Simulation summary

compound & symmetry & system & functional & lowest optical phonon at the zone centre (negative if imaginary) [cm⁻¹] \\
\hline
Pt5Ta & Cmmm & at 4 GPa & PET-MAD-S 1.6 (machine-learned potential) & 91.33 \\
La2PtCuGe2 & P-6m2 & - & PET-OMat-S (machine-learned potential) & -45.52 \\